| Compound | Space group | Case | Method | Remark | Excess thermal resistivity at 300 K [m K/kW] |
|---|---|---|---|---|---|
| β-Si3N4 | P63/m | Nb-on-Si substitution (NbSi), defects of charge +1 at 1×10²⁰ cm⁻³, no scattering by free electrons or holes, mean over crystal directions | r²SCAN + T-matrix and Boltzmann transport | this method missed its lab check on dopants that give free carriers; the defect's scattering is probably a little low; may not be converged in the phonon mesh; this method makes the pure crystal's conductivity far too high | 8.2 |